DFT results

| formula | symmetry | case | functional | remark | result |
|---|---|---|---|---|---|
| interstitial F in a stack of monoclinic HfO2(010) between TiN(001) electrodes with 3.7 more O per nm² | - | 2.3 Å inside the electrode from interface 1, 9.4×10¹³ per cm² | PBEsol | one site in one model; the defect moves or rebonds away from this site | fluorine Bader charge -0.85 e |
| B-niobium pentoxide | C2/c | fluorine interstitial | r2SCAN | - | net atomic charge of F from Bader analysis, defect charge state -1 -0.74 e |